Simulation summary

BiIr₂SbP₂ [P2₁]
functional: MS2
remark: doubtful: it includes the strain energy of another functional's geometry
E<sub>mix</sub> (ref. IrSbP and IrBiP, both P21/c): 8.887 meV per atom